Computed values

| crystal | symmetry | system | theory | remark | result |
|---|---|---|---|---|---|
| interfacial C interstitial in the coincidence cell of tetragonal WSi2(110) on Ta-terminated WC-type TaN(0001) | - | area per solute 0.71 nm², supercell with 4:9 surface cells, rotation angle 0.2°, in-plane strains in TaN of 3.1% and 2.3% | RPBE | the same calculation in r2SCAN missed its lab check; an idealized interface, with no sites tried inside the TaN; the conductor would break within itself first | Rice-Wang change in the work of separation per solute atom (negative if embrittling) (solute on the TaN fracture surface) -1.01 eV |
| cubic molybdenum | Im-3m | N atom adsorption on the (110) surface, on unreconstructed stepped (5 4 -1) with 11.5 Å terraces and step edges parallel to [1-11], one N every 8.1 Å along the step direction | GGA-PBEsol | not checked against measurements | binding energy to the step (from its best terrace site to its best step site, positive if it gathers at steps) -0.12 eV; change in the step energy per length (on moving the N from the terrace to the step) 15 meV/Å; log10 of the ratio of its best step site's occupancy to its best terrace site's (dilute Boltzmann estimate at 25 °C) -2.1; log10 of the ratio of its best step site's occupancy to its best terrace site's (dilute Boltzmann estimate at 200 °C) -1.3; log10 of the ratio of its best step site's occupancy to its best terrace site's (dilute Boltzmann estimate at 400 °C) -0.9 |